Calculated properties

Q: What does LDA give for a neutral aluminum monovacancy in NiCu2Al [Cm] (36-atom cell, from the pure elements) (remark: doubtful: it includes the strain energy of another functional's geometry)?
A: The E_f is 1.42 eV.

Q: What does r2SCAN give for a neutral Ni-on-Al antisite (14-fold site) in Ru2NiAl2 [I4mm] (25-atom cell)?
A: The DOS within ~0.4 eV of EF is 1.010 states/eV per atom.